Simulation summary

When thermal ALD of Rh on Rh(111) using Rh(acac)3 and B2H6 (doses: 10 Pa for 2 s then 100 Pa for 10 s, with 5 s purges, acac: acetylacetonate) is calculated with a mean-field microkinetic model on optB88-vdW//rev-vdW-DF2 (worse than guessing on published processes) (remark: this model missed its lab check; the model has no sink for the precursor's carbon, so any that stays limits growth; saturation is unsure, as dense layers rebuild the surface; no growth of Rh, with solid B favoured; that may be false, as this functional puts deposition too far uphill; not yet steady), the net Rh growth per cycle (100 °C) is 0.00 atoms/nm².